optB88-vdW run on LaY₂F₃At₆ (Cm, monoclinic) (remark: doubtful: it includes the strain energy of another functional's geometry) finished: E_f = -2.4 eV/atom